## surface-hydroxylated α-Al2O3(0001) with bridge-bonded OH at an areal density of 15.3 nm⁻², loss peak (mostly the O-H stretch of hydrogen-bonded OH bonded to two Al and Hf; the higher in wavenumber of 2 such) in the infrared difference spectrum (after less before, reacting groups only, field normal to the surface, 20 cm-1 line width) of the step O-H* + O-HfCl3* → (O)2HfCl2* + HCl (earlier: HfCl4 binds at O-H and loses Cl as HCl), 1.4 nm² cell
r2SCAN+rVV10 results
remark: such values missed their lab check in r2SCAN+rVV10; the product may have lower forms
harm. freq.: 3402 cm^-1

## CH3NH2* dissociation to CH2NH2* + H* at the (0001) surface of cobalt
r2SCAN+rVV10//rev-vdW-DF2 results
remark: not checked against measurements
reaction energy at infinite separation of the adsorbed species: 0.06 eV